SevenNet-0 (machine-learned potential) gives KIrIn (space group F-43m) a formation energy of 0.49 eV/atom.
PBEsol gives ScInN2 (space group P3m1) an elastic constant C33 of 157.6 GPa, an elastic constant C44 of 48.63 GPa, a Poisson's ratio (Hill average) of 0.348, a longitudinal speed of sound in a polycrystal of 6.186 km/s, a transverse speed of sound in a polycrystal of 2.986 km/s and an elastic Debye temperature of 407.1 K.